Computed values

* FeBaO₃ [#221]: DFT-r2SCAN density of states within about 0.4 eV of the Fermi energy 0.170 states/eV per atom, spin polarization near the Fermi level 21.54 %, highest spin magnetic moment among all atomic sites 3.388 μ_B
* Hf5Te4 [I4/m], La substituting for Hf (13-fold site), 6.67% La: DFT-r2SCAN density of states within about 0.4 eV of the Fermi energy 0.604 states/eV per atom
* Mn₂Pd₃Co₄ [#12]: DFT-HSE06 density of states within about 0.4 eV of the Fermi energy 0.300 states/eV per atom, spin polarization near the Fermi level -32.07 %, highest spin magnetic moment among all atomic sites 3.999 μ_B
* WTiSi3C5 [P3m1], neutral C vacancy (next to 3 Si and 1 W), 40-atom cell: DFT-HSE06 density of states within about 0.4 eV of the Fermi energy 0.183 states/eV per atom
* GaPt₃La₂Si₄ [#21], substitutional strontium impurity at the lanthanum site, substitution level 1/6: DFT-PBEsol density of states within about 0.4 eV of the Fermi energy 0.343 states/eV per atom
* Zr10Ga6N [P-31m], neutral Zr vacancy (site 3 of 3), 34-atom cell: DFT-HSE06 density of states within about 0.4 eV of the Fermi energy 0.593 states/eV per atom
* Sc3CoAu2 [P4/mmm], Zn substituting for Au, 25% Zn: DFT (LDA) density of states within about 0.4 eV of the Fermi energy 0.790 states/eV per atom, highest spin magnetic moment among all atomic sites 0.000 μ_B
* ordered Hf₀.₅Ti₂.₅NbN₄ [#139], substitutional vanadium impurity at the titanium site (site 1 of 2), substitution level 1/10: DFT-HSE06 (remark: doubtful: the cell isn't fully relaxed) density of states within about 0.4 eV of the Fermi energy 0.326 states/eV per atom, spin polarization near the Fermi level -9.57 %, net spin magnetic moment per cell 0.979 μ_B, highest spin magnetic moment among all atomic sites 1.947 μ_B
* PdTi₅ [#65]: DFT (LDA) density of states within about 0.4 eV of the Fermi energy 1.499 states/eV per atom
* Al₂Hf₈C₃N₃ [#164], substitutional oxygen impurity at the nitrogen site (site 2 of 2), substitution level 1/9: DFT-r2SCAN density of states within about 0.4 eV of the Fermi energy 0.263 states/eV per atom
* CaMg14Zr [P4/mmm], neutral Zr-on-Mg antisite (site 4 of 5), 32-atom cell: r2SCAN-L density of states within about 0.4 eV of the Fermi energy 0.601 states/eV per atom
* In₄AgMg₅ [#123], neutral missing silver atom, periodic cell with 40 atoms: DFT-PBEsol (remark: doubtful) density of states within about 0.4 eV of the Fermi energy 0.352 states/eV per atom
* PtFe₃ [#223], neutral iron-on-platinum antisite defect, periodic cell with 32 atoms: TASK density of states within about 0.4 eV of the Fermi energy 0.480 states/eV per atom, spin polarization near the Fermi level -47.42 %, net spin magnetic moment per cell 78.08 μ_B, highest spin magnetic moment among all atomic sites 3.124 μ_B
* Cu₆La₂Sr [#191]: DFT-PBEsol density of states within about 0.4 eV of the Fermi energy 0.596 states/eV per atom
* Cu₃Ni₃Co [#160], substitutional silver impurity at the copper site (next to 9 Cu and 3 Ni), 16.7% Ag-doped: rMS-RPBEl density of states within about 0.4 eV of the Fermi energy 0.773 states/eV per atom, spin polarization near the Fermi level -59.03 %, net spin magnetic moment per cell 7.793 μ_B, highest spin magnetic moment among all atomic sites 1.872 μ_B
* CuAuPt₄ [#123]: r2SCAN+SOC density of states within about 0.4 eV of the Fermi energy 0.941 states/eV per atom
* TaPd6Zn [P4/mmm]: r2SCAN+SOC density of states within about 0.4 eV of the Fermi energy 0.452 states/eV per atom
* 1T-niobium diselenide, substitutional lead impurity at the niobium site, 11.1% Pb-doped: DFT-HSE06 (remark: doubtful: a reported test of magnetic order or of stability may not show what is said of it) density of states within about 0.4 eV of the Fermi energy 0.249 states/eV per atom
* AgNiTe2 [R-3m], neutral Ni interstitial, 28-atom cell: DFT-PBEsol density of states within about 0.4 eV of the Fermi energy 0.546 states/eV per atom
* InSrBa₂ [#99], neutral barium-on-indium antisite defect, periodic cell with 32 atoms: DFT-HSE06 density of states within about 0.4 eV of the Fermi energy 1.008 states/eV per atom
* L21 GaCo₂Fe: DFT-PBEsol density of states within about 0.4 eV of the Fermi energy 0.486 states/eV per atom, spin polarization near the Fermi level -7.69 %, highest spin magnetic moment among all atomic sites 2.718 μ_B
* AlCu₃Pt [#160], neutral platinum-on-copper antisite defect (next to 3 Al, 6 Cu and 3 Pt), periodic cell with 35 atoms: DFT-HSE06 density of states within about 0.4 eV of the Fermi energy 0.312 states/eV per atom
* LaPdAl11 [P-1]: r2SCAN+rVV10 density of states within about 0.4 eV of the Fermi energy 0.404 states/eV per atom
* Ta2NbVN4 [Pmm2], neutral Nb-on-V antisite, 32-atom cell: DFT-PBEsol density of states within about 0.4 eV of the Fermi energy 0.140 states/eV per atom